{"compound": "NMe3 adsorbed on bare C54-TiSi2(001)", "system": "adsorbed without dissociation, 0.64/nm²", "method": "r2SCAN+rVV10", "remark": "not checked against measurements; the thin slab distorts; the surface is metastable, as it has a lower form", "adsorption energy E_ads (negative = exothermic) [eV]": -1.29}
{"compound": "MeSH adsorbed on bare Ru(0001)", "system": "coverage 0.99 per nm², intact", "method": "rev-vdW-DF2", "remark": "the same calculation in r2SCAN+rVV10 missed its lab check; at best metastable, as a reacted form is lower in r2SCAN+rVV10", "adsorption energy E_ads (negative = exothermic) [eV]": -1.60}
{"compound": "O3 on low-cristobalite SiO2(101) with OSiMe3 and OH densities of 2.4 and 2.4 per nm², respectively", "system": "adsorbed without dissociation, 0.61/nm²", "method": "r2SCAN+rVV10", "remark": "not checked against measurements; one of several forms of this termination; at best metastable, as a reacted form is lower in r2SCAN+rVV10", "adsorption energy E_ads (negative = exothermic) [eV]": -0.41}
{"compound": "TiCl4 on the bare dimer-reconstructed (100) surface of diamond, (2×1) with symmetric dimers", "system": "adsorbed without dissociation, 0.99/nm²", "method": "RPA+rSE@PBEsol//r2SCAN+rVV10", "remark": "not checked against measurements; partly dissociated, with a bond stretched by over 18%", "adsorption energy E_ads (negative = exothermic) [eV]": -1.28}
{"compound": "MoOCl3 adsorbed on the (110) facet of Mo3Si with Si as the terminating layer", "method": "RPBE//rev-vdW-DF2", "remark": "the same calculation in rev-vdW-DF2 missed its lab check", "E_ads (negative if bound) [eV]": -1.20, "ΔE_form (ref. Mo(s), HCl(g), H2O(g), H2(g)) [eV]": -1.84}
{"compound": "atomic Cl adsorbed on β-Si3N4(0001) with 6.0 Cl and 6.0 NH per nm²", "system": "at an adsorbate coverage of 0.67 per square nanometre", "method": "ωB97M-V//r2SCAN+rVV10", "remark": "not checked against measurements", "adsorption energy E_ads (negative = exothermic) [eV]": -0.09, "adsorption energy per half Cl2 molecule consumed, free Cl2 as reference [eV]": 1.17}
{"compound": "NO adsorbed on the (10-12) facet of NbSi2 with Si as the terminating layer", "method": "r2SCAN+rVV10//rev-vdW-DF2", "remark": "the same calculation in rev-vdW-DF2 missed its lab check; the surface itself rearranges; some starts fell apart, so it may be short-lived", "E_ads (negative if bound) [eV]": -2.82, "energy of formation from NH3(g), H2O(g) and H2(g) [eV]": 1.64}
{"compound": "H2O adsorbed on bare NiSi(010), in the setting Pnma, whose b is the shortest axis", "system": "coverage 0.89 per nm², intact", "method": "r2SCAN+rVV10", "remark": "not checked against measurements; the thin slab distorts; the surface is metastable, as it has a lower form", "adsorption energy E_ads (negative = exothermic) [eV]": -0.81}
{"compound": "atomic Cl adsorbed on Al-terminated θ-CuAl2(001)", "method": "optB88-vdW//rev-vdW-DF2", "remark": "the same calculation in rev-vdW-DF2 missed its lab check", "E_ads (negative if bound) [eV]": -3.94, "formation energy relative to HCl(g) and H2(g) [eV]": -1.73}
{"compound": "Rh(acac)3 adsorbed on Rh(111) precovered with 5.7 CO per nm²", "system": "1.57 nm² cell, acac: acetylacetonate", "method": "optB88-vdW//rev-vdW-DF2", "remark": "the same calculation in rev-vdW-DF2 missed its lab check on clean surfaces", "E_ads (negative if bound) [eV]": -2.70, "E_ads − E_ads(clean surface), positive if weaker [eV]": -0.18}
{"compound": "CoCp2 adsorbed on Co(0001)", "method": "r2SCAN+rVV10//rev-vdW-DF2", "remark": "the same calculation in rev-vdW-DF2 missed its lab check", "E_ads (negative if bound) [eV]": -1.33, "formation energy with Co(s), CH4(g) and H2(g) as reference states [eV]": 12.49}
{"compound": "F adatom on mixed OH/H2O-terminated GaN(0001), 3:1 OH:H2O on the top Ga atoms", "system": "at an adsorbate coverage of 0.95 per square nanometre", "method": "r2SCAN+rVV10", "remark": "not checked against measurements; the slab has an unscreened polarization field; the surface is metastable, as it has a lower form; a bond of the surface opens", "adsorption energy E_ads (negative = exothermic) [eV]": -1.99, "adsorption energy per half F2 molecule consumed, free F2 as reference [eV]": -1.13}